Simulation summary

formula & space group & case & theory & average nearest-neighbor distance ⟨dNN⟩ [Å] & slab thickness between the outermost nuclei [Å] & shortest interatomic contact [Å] \\
\hline
(112̄0) Ti₄Ru surface & R3̄m & slab thickness = 8.8 Å & DFT (r2SCAN) & 2.541 & 6.868 & 2.520 \\
(1 1 0) Sr₂Ca₂In₂N surface & I4₁/amd & slab thickness = 7.3 Å & DFT (r2SCAN) & 2.503 & 6.405 & 2.183 \\